## HfCrN2 (P3m1)
r²SCAN results
remark: doubtful: it includes the strain energy of another functional's geometry
formation energy: -1.04 eV per atom

## Te5Tl2 (I4/m)
MACE-MPA-0 (machine-learned potential) results
formation energy: -0.07 eV per atom